Simulation summary

Formula; Symmetry; Method; Remark; Result
trigonal Be4TeSe3; P3m1; vdW-DF-cx; -; "density 4.50 g/cm³; energy above the convex hull of competing phases 39 meV/atom"
Os/Co2/Re1/Ag1 stack under −0.5% strain; -; GGA-PBEsol; -; strain energy per unit area of the magnetic layer and its cap 1.50 J/m2
monoclinic Ca2Ni2O5; C2; r²SCAN+U; -; net magnetization 0.00 μB per atom
cubic ZrRhAs; F-43m; r²SCAN+rVV10; -; average volume per atom 18.5 Å3/atom
Cu: the Cu(111) surface with 2 C and 2 O added, and 1 Cu removed, structure 27d5c5; -; our DFT code (PBEsol); -; energy relative to the initial configuration -2.20 eV
CuI doped to 10^15.1 atoms/cm³ with lithium and to 10^15 atoms/cm³ with cadmium (grown at 350 °C, anion share 0.75); -; VASP (PBEsol with hybrid band edges); -; "log10 p (cm^-3) 19.14; acceptor transition level relative to the VBM 0.150 eV; log₁₀(compensating charge density/cm⁻³) 18.12; log₁₀ of the solute saturation concentration in cm⁻³ 21.44; supersaturation Δμ -0.632 eV"
WS2:Nb ([Nb] = 10^20.4 cm⁻³, growth temperature 1000 °C, anion share 0.85); -; our DFT code (r²SCAN); an upper limit; log₁₀(compensating charge density/cm⁻³) 12
GdOBr; R-3m; r²SCAN+rVV10; -; net magnetization 0.00 μB per atom